r2SCAN+rVV10 predicts that tantalum(IV) selenide [No. 160] (layer: kind 2 of 2) has an exfoliation energy of 24.4 meV/Å², an exfoliation energy of 85 meV/atom, a layer states at Fermi level of 0.46 per eV per atom, a layer work function of 5.46 eV and a layer net moment of 0.81 μB per formula unit.
DFT (r2SCAN) predicts that the (0 0 1) TaNbB surface [No. 63] (TaNbB termination above TaNbB) has a work function of 3.6 eV.
hybrid DFT (HSE06) predicts that the (0 1 0) Ba2GeP2 surface [No. 14] (Ge termination above 2 P, from the bulk band edges) has an ionization energy of 3.9 eV.
hybrid DFT (HSE06) predicts that an O self-interstitial in ordered Hg0.5Cd0.5O [No. 12] (remark: The perfect crystal gains by a distortion that a defect or a carrier set off in the larger supercell, so it is probably unstable at 0 K, and these numbers are for the undistorted form) has a zero phonon line (electron capture at charge +1) of 1.60 eV, a relaxation energy (electron capture at charge +1) of 0.80 eV, a mean phonon energy (electron capture at charge +1) of 99 meV, a classical barrier to nonradiative capture (electron capture at charge +1) of 0.20 eV, an emission peak if radiative (electron capture at charge +1) of 0.80 eV and an emission width at 300 K (electron capture at charge +1) of 0.68 eV.
DFT (r2SCAN) gives the (2 0 1) KEuPdO3 surface [No. 12] (O termination above Eu, from the bulk band edges) an electron affinity of 3.9 eV.
hybrid DFT (HSE06) predicts that the (1 0 0) CuCdVO4 surface [No. 63] (O termination above CuCdVO2, from the bulk band edges) has an ionization energy of 5.8 eV.
DFT (r2SCAN) gives the (0001) praseodymium oxyselenide surface [No. 164] (O termination above Pr) a surface energy of 1.0 J/m².
DFT (r2SCAN) gives the (1 1 0) Mg2GaVN4 surface [No. 31] (Ga termination above N, from the bulk band edges) an electron affinity of 2.4 eV.
DFT (r2SCAN) predicts that the interchange of one Pd atom and one Sr atom in SrPd2P4 [No. 70] (charge: 0) has an energy to exchange two nearby atoms of 3.33 eV.
r2SCAN with HSE06 band edges gives a Sn dopant on an As site in VRuAs [No. 216] a transition level above valence band (0/-1) of 0.01 eV and a transition level below conduction band (0/-1) of 1.16 eV.
hybrid DFT (HSE06) predicts that F on O's site next to interstitial O in HfZrO4 [Pc] (an ordered alloy) (remark: F_O–O_i(-1) has rearranged away from the named sites; the host may rearrange around F_O–O_i(-3)) has a transition level above valence band (-1/-3) of 5.24 eV and a transition level below conduction band (-1/-3) of 0.34 eV.
r2SCAN with HSE06 band edges gives Ba vacancy in BaTi2O5 [Pnma] (in the growth that favours it most) a formation energy with Fermi level in mid gap of 2.30 eV.